Simulation summary

SrCo2N2 [I4/mcm], neutral B interstitial defect (B_i), 30-site supercell, all Δμ = 0 relative to the elemental phases; r2SCAN+rVV10; E_form: 1.03 eV
Cs2SiH6 [P-3m1]; r2SCAN; calculated largest gap near EF: 2.767 eV; calculated HOMO-LUMO energy gap ΔEHL: 2.767 eV
Ta2Te2Se [Pm]; optB88-vdW; calculated bandgap energy: 0.00 eV
CaTiSb2 [R3m], Lu atom occupying a Ca lattice site (Lu_Ca), on 1 of 7 sublattice sites; r2SCAN; unit-cell parameter a: 4.106 Å; lattice constant c: 21.74 Å; avg. dopant–NN distance (6 neighbors): 3.103 Å; relative change in volume per atom: -1.120 %
Pt3Sn2 [Pnma], (001) slab, t_film = 8.8 Å; LDA (remark: doubtful); average DOS within approximately ±0.2 eV of the Fermi level: 0.609 states/eV per atom
CaNiSb2 [P4/nmm], neutral Sb-on-Ni antisite defect (Sb_Ni), 32-site supercell, all Δμ = 0 relative to the elemental phases; HSE06 (remark: doubtful: it includes the strain energy of another functional's geometry); E_form: 1.69 eV
CrFe3Sb4 [P-3m1], (10-10) slab, t_film = 10.2 Å; PBEsol; surface energy: 1.36 J/m2
CaScCu2Ga2 [P-3m1], neutral Ca-site vacancy (V_Ca), simulation box of 36 atoms; HSE06; average DOS within approximately ±0.4 eV of the Fermi level: 0.406 states/eV per atom
Ra2ZnBi2 [Ibam]; PBEsol (remark: doubtful: the gap is so narrow that the bands may be inverted); conduction-band effective mass: 0.03 m0
AgAl2Te4 [P-42m], neutral interstitial Te (Te_i), simulation box of 28 atoms; HSE03; average DOS within approximately ±0.4 eV of the Fermi level: 0.287 states/eV per atom
ZrBi [P213], (001) slab, t_film = 5.8 Å; PET-OMAD-S (machine-learned potential); surface energy: 0.49 J/m2
RhPdIn2 [P4/mmm]; HSE06; average DOS within approximately ±0.4 eV of the Fermi level: 0.348 states/eV per atom